DFT results

formula  space group  case  functional  result
AlAs  -  arsenic-on-aluminum antisite, q = +2  r²SCAN  Bader charge of As (one atom 0.0 Å from the defect's centre) 0.08 e; Bader charge of As (mean over 4 atoms 2.5 Å from the defect's centre) -1.26 e; Bader charge of Al (mean over 11 atoms 4.1 Å from the defect's centre) 1.99 e
α-quartz SiO2  P3_221  arsenic-on-silicon substitution next to a carbon-on-oxygen substitution, charge -1, atom: As with 1 C at 1.79 Å and 2 O at 1.85 to 1.89 Å, part of the defect  r²SCAN  Bader charge of As (ground state) 1.33 e
GaAs  -  arsenic–gallium divacancy, charge 0, atom: As with 4 Ga at 2.40 to 2.50 Å, 4.0 Å from the defect  r²SCAN  Bader charge of As (ground state) -0.67 e; change in the Bader charge of As (from the perfect crystal) 0.00 e
Rh  Fm-3m  As substituting for Rh at the unstable stacking fault for 1/6[11-2] slip on (111)  r²SCAN  Bader charge of As (on the site nearest the fault plane) 0.11 e; distance from As to its nearest atom (on the site nearest the fault plane) 2.609 Å; Bader charge of As (far from the fault) 0.12 e; distance from As to its nearest atom (far from the fault) 2.683 Å; relaxation volume (far from the fault) 0.9 Å³
CuAu-I ordered InGaAs2  P-4m2  Cu on Ga's site, In and Ga in alternate (001) planes (the real alloy is mostly random), charge -2  r²SCAN  Bader charge of As (mean over 4 atoms 2.4 Å from the defect's centre) -0.62 e; Bader charge of In (mean over 8 atoms 4.1 Å from the defect's centre) 0.69 e; Bader charge of Ga (mean over 4 atoms 4.1 Å from the defect's centre) 0.66 e
SiC  P6_3mc  As substituting for Si at the (0001) single Shockley-type stacking fault, (3,1) in Zhdanov notation,, 4H, Zhdanov sequence towards the Si face, q = +1  r2SCAN (VASP)  Bader charge of As (on the site nearest the fault plane) 1.3 e; shortest As-C distance (on the site nearest the fault plane) 1.927 Å; displacement of As off its site (on the site nearest the fault plane) 0.00 Å; Bader charge of As (far from the fault) 1.3 e; shortest As-C distance (far from the fault) 1.928 Å; displacement of As off its site (far from the fault) 0.00 Å
InN  P63mc  As on In's site at the inversion domain boundary of the type IDB* on (10-10), charge 0  r²SCAN  Bader charge of As (on the site nearest the fault plane) 2.11 e; distance from As to its nearest atom (on the site nearest the fault plane) 1.853 Å; Bader charge of As (far from the fault) 2.11 e; distance from As to its nearest atom (far from the fault) 1.859 Å; relaxation volume (far from the fault) -4.0 Å³
GaN  -  arsenic-on-nitrogen substitution next to a phosphorus-on-nitrogen substitution, charge 0, atom: As with 4 Ga at 2.24 to 2.27 Å, part of the defect  r²SCAN  Bader charge of As (ground state) -0.93 e
Cu  Fm-3m  As substituting for Cu at the unstable stacking fault for 1/2[1-10] slip on (110)  r²SCAN  Bader charge of As (on the site nearest the fault plane) -0.35 e; distance from As to its nearest atom (on the site nearest the fault plane) 2.357 Å; Bader charge of As (far from the fault) -0.37 e; distance from As to its nearest atom (far from the fault) 2.565 Å; relaxation volume (far from the fault) 4.9 Å³
GaP  F-43m  As_P at the (111) intrinsic stacking fault, q = 0  r2SCAN (VASP)  Bader charge of As (on the site nearest the fault plane) -0.7 e; shortest As-Ga distance (on the site nearest the fault plane) 2.430 Å; displacement of As off its site (on the site nearest the fault plane) 0.00 Å; Bader charge of As (far from the fault) -0.7 e; shortest As-Ga distance (far from the fault) 2.427 Å; displacement of As off its site (far from the fault) 0.00 Å